r2SCAN+rVV10 predicts that TiMoTe4 (Pmma) has an average volume per atom of 26.0 Å^3/atom.
DFT-r2SCAN predicts that Ba2AuP (barium gold phosphide) (#227) has an average volume per atom of 36.8 Å^3/atom.
r2SCAN+rVV10 gives La2NiBeI (lanthanum nickel beryllium iodide) (#187) an average volume per atom of 25.4 Å^3/atom.
DFT-r2SCAN predicts that AgPd2F6 (silver palladium fluoride) (#136) has an average volume per atom of 14.2 Å^3/atom.